Calculated properties

| formula | space group | case | functional | result |
|---|---|---|---|---|
| AlSb | - | +1.5% biaxial strain in the (001) plane, other dimensions held | DFT-PBEsol | mean distance to the nearest neighbour 2.692 Å; shortest distance from Al to its first shell of neighbours 2.692 Å; longest distance from Al to its first shell of neighbours 2.692 Å |
| NbTi₂HfN₄ | P6̄m2 | on the lattice of HfZr2NbN4 | DFT-PBEsol | mean distance to the nearest neighbour 2.230 Å; mean distance from the Ti site to its 6 nearest neighbours 2.234 Å |
| CdMgSe₂ | R3m | on the lattice of MgZnSe2 | DFT-PBEsol | mean distance to the nearest neighbour 2.489 Å; mean distance from the Cd site to its 4 nearest neighbours 2.543 Å |
| A15 IrMo₃ | - | on the lattice of Nb3Ir | DFT-PBEsol | mean distance to the nearest neighbour 2.631 Å; mean distance from the Mo site to its 14 nearest neighbours 2.970 Å |